| crystal | space group | case | method | remark | result |
|---|---|---|---|---|---|
| C | I4/mmm | - | r2SCAN+D3(BJ) | - | density of states within about 0.2 eV of the Fermi level 0.382 states/eV per atom; mean Fermi velocity 8.407 10⁵ m/s |
| tetragonal Na3CrO4 | I-42m | - | r2SCAN meta-GGA | - | density of states within about 0.2 eV of the Fermi level 0.272 states/eV per atom; spin polarisation near the Fermi level 100 %; largest spin moment on one atom 0.943 μB |
| Pb3Se4 | C2/m | - | HSE06 hybrid DFT | - | density of states within about 0.2 eV of the Fermi level 0.414 states/eV per atom |
| tetragonal Bi2O2Te | I4/mmm | +1% uniaxial strain along [110] | TM | - | density of states within about 0.2 eV of the Fermi level 0.050 states/eV per atom |
| rutile VO2 | P42/mnm | +2.25% shear strain between [110] and [001] | GGA-PBEsol | - | density of states within about 0.2 eV of the Fermi level 0.508 states/eV per atom; spin polarisation near the Fermi level 81.70 %; largest spin moment on one atom 0.862 μB; energy relative to the unstrained cell 2.057 meV/atom; shear stress 3.035 GPa |
| trigonal Ta2SnS4Te2 | P3m1 | - | rev-vdW-DF2 | - | density of states within about 0.2 eV of the Fermi level 0.691 states/eV per atom |
| trigonal PbCd2Se2Te | P3m1 | - | GGA-PBEsol | - | density of states within about 0.2 eV of the Fermi level 0.091 states/eV per atom |
| rhombohedral V2TiTa2C5 | R3m | - | GGA-PBEsol | doubtful | density of states within about 0.2 eV of the Fermi level 0.337 states/eV per atom |
| trigonal NiAgPd2In2 | P3m1 | on the lattice of NiAgCu2In2 | HSEsol | - | density of states within about 0.2 eV of the Fermi level 0.309 states/eV per atom |
| tetragonal Pt5ZnP | P4/mmm | at 10 GPa | DFT-LDA | - | density of states within about 0.2 eV of the Fermi level 0.442 states/eV per atom |
| hexagonal VNi3 | P6_3/mmc | - | WC | - | density of states within about 0.2 eV of the Fermi level 0.876 states/eV per atom |
| monoclinic Co2PdNi2 | C2/m | - | mTASK | - | density of states within about 0.2 eV of the Fermi level 0.862 states/eV per atom; spin polarisation near the Fermi level -71.60 %; largest spin moment on one atom 2.094 μB |
| hexagonal RaIrNiSe6 | P-6m2 | - | SCAN | doubtful: the cell's symmetry or starting geometry may have kept it from a lower structure | density of states within about 0.2 eV of the Fermi level 0.430 states/eV per atom |
| orthorhombic Re3Ru | Imm2 | - | LAK | - | density of states within about 0.2 eV of the Fermi level 0.630 states/eV per atom; mean Fermi velocity 5.202 10⁵ m/s |
| orthorhombic LaIrIn2 | Cmcm | - | optB88-vdW | - | density of states within about 0.2 eV of the Fermi level 0.636 states/eV per atom |
| tetragonal Sc4RuCo | I422 | at 4 GPa | r2SCAN+SOC | - | density of states within about 0.2 eV of the Fermi level 0.908 states/eV per atom |
| trigonal Al4W5 | P-3m1 | - | GGA-PBEsol | - | density of states within about 0.2 eV of the Fermi level 0.789 states/eV per atom |
| rhombohedral Nb3VCrN5 | R3m | - | HISS | - | density of states within about 0.2 eV of the Fermi level 0.166 states/eV per atom; spin polarisation near the Fermi level -41.64 %; largest spin moment on one atom 2.611 μB |
| tetragonal TiFe2Al | P4/mmm | -2.25% biaxial strain in the (100) plane, other dimensions held | vdW-DF2 | - | density of states within about 0.2 eV of the Fermi level 1.227 states/eV per atom; mean Fermi velocity 1.957 10⁵ m/s; largest spin moment on one atom 0.041 μB; energy relative to the unstrained cell 18.05 meV/atom; mean in-plane stress, positive in tension -9.977 GPa |
| MoZn6 | Fm-3m | - | SCAN+rVV10 | - | density of states within about 0.2 eV of the Fermi level 0.575 states/eV per atom |
| tetragonal Mo2Al3 | I4/mmm | +2.4% biaxial strain in the (001) plane, other dimensions held | HISS | - | density of states within about 0.2 eV of the Fermi level 0.276 states/eV per atom; energy relative to the unstrained cell 20.54 meV/atom; mean in-plane stress, positive in tension 8.549 GPa |
| cubic PtS | F-43m | - | GGA-PBEsol | - | density of states within about 0.2 eV of the Fermi level 0.880 states/eV per atom; mean Fermi velocity 6.090 10⁵ m/s; energy relative to the P42/mmc structure 459.2 meV/atom |
| Mg2Sn4CN | P-3m1 | - | HSE06 hybrid DFT | - | density of states within about 0.2 eV of the Fermi level 0.379 states/eV per atom |
| tetragonal TiNb2Ge2 | P4/mbm | - | MS-B86bl | - | density of states within about 0.2 eV of the Fermi level 0.326 states/eV per atom |
| Sc2Ru3Co | R-3m | -1% uniaxial strain along [0001] | DFT-LDA | - | density of states within about 0.2 eV of the Fermi level 0.945 states/eV per atom; largest spin moment on one atom 0.093 μB; energy relative to the unstrained cell 1.175 meV/atom; uniaxial stress, positive in tension -2.557 GPa |
| rhombohedral MoAlO2 | R-3m | - | r2SCAN meta-GGA | - | density of states within about 0.2 eV of the Fermi level 0.259 states/eV per atom; mean Fermi velocity 6.670 10⁵ m/s |
| tetragonal Mo3Cr2 | P4/mmm | +2.4% uniaxial strain along [001], other dimensions held | r2SCAN meta-GGA | - | density of states within about 0.2 eV of the Fermi level 0.591 states/eV per atom; energy relative to the unstrained cell 11.36 meV/atom; uniaxial stress, positive in tension 10.69 GPa |
| cubic Cd3GeO | Pm-3m | on the lattice of Ca3GeO | r2SCAN meta-GGA | - | density of states within about 0.2 eV of the Fermi level 0.355 states/eV per atom |
| Rh5Co | P-3m1 | +1% biaxial strain in the (0001) plane, other dimensions held | r2SCAN meta-GGA | - | density of states within about 0.2 eV of the Fermi level 1.210 states/eV per atom; spin polarisation near the Fermi level -13.99 %; largest spin moment on one atom 2.195 μB |
| tetragonal SrLaRu2Pb2 | P4mm | - | GGA-PBEsol | doubtful: the average over energy may be far from the value at the Fermi level itself, and can even change the other way | density of states within about 0.2 eV of the Fermi level 0.822 states/eV per atom |
| tetragonal TiPt2Al5 | I4/mmm | -1.2% uniaxial strain along [100] | DFT-LDA | - | density of states within about 0.2 eV of the Fermi level 0.310 states/eV per atom |
| β-NiMn | - | - | PBEsol+SOC | - | density of states within about 0.2 eV of the Fermi level 0.767 states/eV per atom; largest spin moment on one atom 3.415 μB; largest orbital moment on one atom, in size 0.047 μB |